{"formula": "F adatom on CsCl-type NiAl(110), one per surface cell", "case": "surface area per cell: 93 Å²", "xc": "r²SCAN", "remark": "not checked against measurements", "fraction of reflected electrons with conserved in-plane wavevector": 0.92, "electron band-switching probability on reflection": 0.05}
{"formula": "Al-terminated θ-CuAl2(100) with 7.8 O atoms per nm², deposited at random and annealed", "case": "mean over 2 realizations, cleaved with the outermost layer 1.09 Å above the underlying (Al) layer, in-plane cell area 115 Å²", "xc": "r²SCAN", "remark": "not checked against measurements; the bare face reconstructs in this cell", "fraction of reflected electrons with conserved in-plane wavevector": 0.42, "electron band-switching probability on reflection": 0.48}